| Compound | Space group | Case | Theory | Remark | E_vac − E_CBM [eV] | measured |
|---|---|---|---|---|---|---|
| Bi1 Cs1 Mg1 (100) | P4/nmm | 12.5 Å film | TM | - | 2.65 | - |
| lead selenide (PbSe) | P63/mmc | (10-10)-oriented surface, 14.6 Å film | LDA | - | 4.73 | PbSe (Fm-3m): electron affinity = 4.2 eV |
| Sb2 Se1 Te2 | - | Te_{Se}× center in a sheet, 20-atom cell | PBEsol | doubtful | 4.50 | - |
| Ba2 F1 N1 (10-10) | R-3m | 10.2 Å film | LDA | - | 0.60 | - |
| Gd2Si2O7 | P21/c | (010) surface, 5.5 Å film | PBEsol | - | 3.30 | - |
| SrAu2SiSe4 | I222 | (100) surface, 9.8 Å film | SCAN+rVV10 | - | 3.49 | - |
| Cd1 Mg1 S3 Zn1 (10-10) | P63mc | 6.9 Å film | LDA | - | 4.08 | - |
| Ag2 Ge1 Te3 (010) | Cmc21 | 3.8 Å film | HSE06 | - | 3.68 | - |
| ZrSnS2Se2 | Pmn21 | sheet, 3 layers | MS-B86bl | - | 5.90 | - |
| zinc metavanadate (ZnV2O6) | Amm2 | (110)-oriented surface, 7.4 Å film | HISS | - | 5.15 | - |
| La2GeI2 | P-3m1 | sheet, 3 layers | r2SCAN+D3(BJ) | - | 4.46 | - |
| As1 Be1 Li1 (11-20) | P63mc | 7.7 Å film | HISS | - | 2.74 | - |